Calculations on Pb<sub>2</sub>SnTeO<sub>4</sub>Br<sub>2</sub> (space group Amm2) with MACE-MPA-0 (machine-learned potential) (remark: doubtful: the cell and its end members may not have kept one structure) yield an alloy formation enthalpy from the Amm2 parent compounds Pb<sub>3</sub>TeO<sub>4</sub>Br<sub>2</sub> and Sn<sub>3</sub>TeO<sub>4</sub>Br<sub>2</sub> of -19.26 meV atom⁻¹.
Calculations on Sn2PbTeO4Br2 (space group Amm2) with MS2 (remark: doubtful: it includes the strain energy of another functional's geometry) yield an alloy formation enthalpy from the Amm2 parent compounds Pb<sub>3</sub>TeO<sub>4</sub>Br<sub>2</sub> and Sn<sub>3</sub>TeO<sub>4</sub>Br<sub>2</sub> of 3.792 meV atom⁻¹.